Simulation summary

r2SCAN predicts that cleavage on the (111) plane of PbS in Fm-3m (cut between atomic planes 1.73 Å apart, with Pb outermost on one side and S on the other) has a decohesion stress at 1.05 Å opening without atomic relaxation of 15.9 GPa, a decohesion stress at 1.4 Å opening without atomic relaxation of 12.7 GPa, a decohesion stress at 1.9 Å opening without atomic relaxation of 7.36 GPa, a decohesion stress at 2.6 Å opening without atomic relaxation of 3.24 GPa and a decohesion stress at 3.6 Å opening without atomic relaxation of 1.16 GPa. r2SCAN gives an O atom (bonded to 2 Ga and 1 Zn; 2.32 Å from the defect) at an O vacancy with two H 2.7 and 4.2 Å away (charge +2; as one H on metal and a hydroxyl; the missing O was bonded to 3 Ga; the metals nearest to the vacant site are Ga at 2.0 Å, Ga at 2.1 Å, Ga at 2.4 Å, Ga at 2.8 Å and Ga at 3.4 Å) in amorphous gallium zinc oxide with an atomic Ga:Zn ratio of 5:1 (remark: not checked against measurements; a learned potential made the glass; without the cell's charged background, about 0.2 eV higher per unit of positive charge; with the core hole its sign may differ) a ΔE_B(O 1s, initial state) with respect to the pristine-film O average of 0.19 eV and an initial-state O 1s core-level binding energy shift relative to the same atom in the defect-free structure of -0.26 eV. rev-vdW-DF2 predicts that TiF4* on Si-terminated C54-TiSi2(111) precovered by H* at 17.6 nm⁻² (1.36 nm² cell) (remark: the surface itself rearranges; the layer has a lower arrangement that the search missed; the search may have missed a lower arrangement of the layer; may include a further rebuilding of the surface) has a sum of net atomic Bader charges over the adsorbate of -0.05 e, a change in surface work function after adsorption of 0.06 eV and a highest harmonic wavenumber of the adsorbate of 768 cm⁻¹. r2SCAN predicts that an O atom (bonded to 3 Ga; 3.88 Å from the defect) at interstitial H (charge +1; as a hydroxyl; nearest metals Ga at 2.2 Å, Ga at 2.5 Å, In at 2.6 Å, Ga at 2.8 Å and Ga at 3.0 Å) in amorphous indium gallium oxide with an atomic In:Ga ratio of 1:5 (remark: such values missed their lab check; a learned potential made the glass) has a C_Q (e²qQ/h) of ¹⁷O of 4.87 MHz and a η_Q of 0.42. G0W0@ωB97X-D3(BJ)//ωB97X-D3(BJ) gives gaseous TiCl4(py) (name: tetrachloro(pyridine)titanium) (remark: not checked against measurements) an E_B of occupied level 25 (numbered from the HOMO, degenerate levels grouped) of 26.2 eV and an E_B of occupied level 26 (numbered from the HOMO, degenerate levels grouped) of 30.1 eV. transition-state theory on RPBE with r²SCAN+rVV10's prefactor predicts that a single adsorbed gold atom on (111)-oriented aluminum strained 3% in biaxial tension (remark: not checked against measurements) has a per-path rate constant for hopping in the lowest-barrier direction at 25 °C of 2.1e+10 s⁻¹ and a per-path rate constant for hopping in the lowest-barrier direction at 100 °C of 5e+10 s⁻¹. HSE06 on r²SCAN geometries gives an O atom (bonded to 4 Ga; to 3 Ga without the defect; 3.30 Å from the defect) at interstitial H (charge +1; as a hydroxyl; nearest metals Ga at 2.3 Å, Ga at 2.6 Å, Ga at 2.7 Å, Ga at 2.7 Å and Ga at 2.9 Å) in non-crystalline Ga2O3 (remark: such values missed their lab check; a learned potential made the glass) a C_Q (e²qQ/h) of ¹⁷O of -3.25 MHz. rev-vdW-DF2 predicts that the band of the Ge-H stretch of GeH bonded to three Si (one mode per cell) at the reacting site before the step Cl* + H* → HCl(g) (at two neighbouring top atoms (Ge-Cl and Ge-H)) on otherwise H-covered Si(111) (1.2 nm² cell) has a wave number (harmonic) of 1989 cm⁻¹. r2SCAN predicts that a Zn atom (bonded to 4 O; 3.58 Å from the defect) at an O vacancy holding one H (charge -1; as H on metal; the missing O was bonded to 2 In, 1 Ga and 1 Zn; nearest metals Ga at 1.8 Å, In at 2.1 Å, In at 2.2 Å, Zn at 2.2 Å and In at 3.5 Å) in amorphous In-Ga-Zn-O (In:Ga:Zn = 5:1:3) (remark: such values missed their lab check; a learned potential made the glass; it may ionize in a larger cell; metals trap two of the electrons, and in HSE06 such forms are almost never as stable as charge +1; the sign means little, as η is near 1) has a QCC C_Q for Zn-67 of -23.1 MHz and a η_Q of 0.98. HSE06 + transition-state theory with a kT/h prefactor gives an O vacancy near the interface of amorphous HfO2 on amorphous SiO2 (model 2) (1.0 Å into the amorphous HfO2 from interface 1, total charge 0, reaction: the O vacancy + H2 → 2 H on its cations) (remark: one path at one site in one model; the H2 is bound to the site; not checked against measurements) a zero-point-corrected log10 of the reverse reaction rate in s⁻¹ at 125 °C of -4.1 and a zero-point-corrected log10 of the reverse reaction rate in s⁻¹ at 400 °C of 3.1. a collision-limit estimate on CCSD(T)//PBE0-D3(BJ) predicts that the gas-phase reaction PtCl3 → PtCl2 + Cl (remark: not checked against measurements; spin-orbit coupling is treated only roughly; the program warned about an electronic state) has a log10 of the upper-bound first-order rate constant (s⁻¹) in the high-pressure limit at 300 °C of -0.7 and a log10 of the upper-bound first-order rate constant (s⁻¹) in the high-pressure limit at 400 °C of 1.7. PBEsol predicts that a (111) superlattice of perovskite CaTiO3 and CaZrO3 (1 and 1 cation planes in turn, stress-free, space group P21/c) (remark: not checked against measurements) has a calculated bandgap energy of 2.99 eV. B3LYP-D4/C-PCM with no outer waters gives the [TiO(C2H5NO2)2(H2O)3]²⁺ complex in water (distorted octahedral, singlet, ligand bound by 2 carboxyl O, protonated at amine N ×2; ligand, in any protonation state: glycinate) a largest harmonic wavenumber of 3819 cm⁻¹. HISS predicts that a C dopant on an O site in cassiterite (SnO2) (net spin 1 μB at charge +5 and 0 μB at charge +4, in a metastable form at charge +4) (remark: it has rearranged away from the named sites; one charge is never the lowest (negative U); the same atoms are lower as another defect; an unsure charge correction; such barriers missed their lab check, and real ones can be far lower) has a Marcus barrier for electron capture in charge state +5 of 0.21 eV, a classical hole capture barrier at charge +4 from the configuration coordinate diagram of 0.14 eV and a nonradiative hole capture barrier in the Marcus approximation, charge state +4 before capture of 0.25 eV. r²SCAN+rVV10 gives Ca-Si co-doped h-BN-like Al0.67Sc0.33N (2.08% Ca, 2.08% Si of cation sites), constrained to be planar (stress-free, one quasi-random Al30Sc16SiCaN48 cell) (remark: not checked against measurements) a ΔE vs. wurtzite (B4) of 82.8 meV per formula unit. DD-RSH-CAM predicts that Pd at an interstitial site in InAl3P4 in P-43m, no. 215 (an ordered alloy) (remark: a lower state may be missing; this method missed its lab check on levels) has a zero-phonon line for electron capture in charge state +1 of 2.30 eV, a Franck-Condon shift d_FC for capture of an electron by a center of charge +1 of 0.26 eV, an average phonon energy ⟨ħω⟩ for electron trapping at a defect of charge +1 of 33 meV, a HR factor S, lower limit (e⁻ capture, charge state +1) of 7.8, a classical barrier for nonradiative electron capture in the +1 charge state of 4.05 eV and an E_em (radiative e⁻ capture, initial charge +1) of 2.04 eV. r²SCAN+rVV10//rev-vdW-DF2 gives the reaction HCl* → Cl* + H* on Ru/Si-terminated CsCl-type RuSi(110) precovered with 6.2 P per nm² (0.97 nm² cell) (remark: the same calculation in rev-vdW-DF2 missed its lab check on clean surfaces' barriers; the surface itself rearranges) a reverse barrier referenced to the products adsorbed separately of 0.76 eV. RPBE + harmonic transition-state theory on rescaled r²SCAN geometries and vibrations gives C migration by the interstitial mechanism in V2N in P-31m (on the way C takes a site of N and pushes that atom out, in the fastest direction, along [001]) (remark: not checked against measurements; the lowest interstitial has a host atom off its site, which may take a high barrier to reach; in the undisturbed crystal it would dissolve less, bind to vacancies more strongly and perhaps move faster; one saddle of the network is mostly a move of host atoms, with an assumed prefactor) a log10 of the diffusion coefficient in m²/s at 100 °C of -40.2, a log10 of the diffusion coefficient in m²/s at 400 °C of -25.2, a log10 of the diffusion coefficient in m²/s at 800 °C of -18.3, a diffusion E_a (local Arrhenius slope, 400 °C) of 2.48 eV and a log10 D_0 (D_0 in m²/s, T = 400 °C) of -6.6. LAK with a full core hole on r²SCAN geometries gives an O atom (neighbours Ga at 1.84 Å (which has 4 O), Ga at 1.86 Å (4 O), In at 2.16 Å (5 O); 3.61 Å from the defect) at an O vacancy (charge +2; the missing O was bonded to 1 In and 2 Ga; nearest metals Ga at 1.8 Å, In at 1.9 Å, Ga at 2.9 Å, Ga at 3.2 Å and In at 3.7 Å) in amorphous indium gallium oxide with an atomic In:Ga ratio of 1:1 (remark: such values missed their lab check; a learned potential made the glass) an O K-edge NEXAFS onset shift referenced to the same atom without the defect of 0.60 eV and a centre-of-gravity shift of the O K-edge absorption spectrum with respect to the same atom in the defect-free cell of -0.15 eV. optB86b-vdW on r²SCAN geometries gives Hf diffusion by exchange with a vacancy in Ti2AlN in P63/mmc, no. 194 (on Al's site, paired with a vacancy of Al) (remark: the same calculation in r2SCAN missed its lab check; an upper bound) an extrinsic diffusion activation energy (fixed vacancy concentration) of 0.75 eV. binary-encounter-Bethe (BEB) theory on G0W0 levels//ωB97X-D3(BJ) predicts that gaseous Te(OH) (name: hydroxotellurium) (remark: not checked against measurements) has a position of the maximum in the electron ionisation cross-section of 62 eV. r2SCAN gives an O atom (bonded to 3 In at 2.08 to 2.26 Å) in amorphous In-Ga-Zn-O (In:Ga:Zn = 3:2:1) (defect-free, quenched sample 7) (remark: such values missed their lab check; a learned potential made the glass) a C_Q (e²qQ/h) of ¹⁷O of 5.64 MHz and a η_Q of 0.09. RPBE predicts that a Ge3≡Ge• dangling bond near the SiO2/Ge(001) interface (0.7 Å into the Ge from interface 1, total charge 0, reaction: Ge• + NH3 → Ge-NH2 + H) (remark: one path at one site in one model; the released atom ends up bonded, not free; the bonds that change differ from those named; the end differs between HSE06 and r2SCAN; not checked against measurements) has an activation energy of the reverse reaction of 0.99 eV. r²SCAN+rVV10//rev-vdW-DF2 predicts that H abstraction from CH3CH(CH3)OH* to give CH3CH(CH3)O* and H* on Ru(0001) bearing 1.3 PhEt per nm² (1.59 nm² cell, PhEt: ethylbenzene) (remark: the same calculation in rev-vdW-DF2 missed its lab check on clean surfaces' barriers; the clean surface's cell may differ in width) has a ΔE_a,app (covered − clean), with gas-phase reference states of 0.01 eV.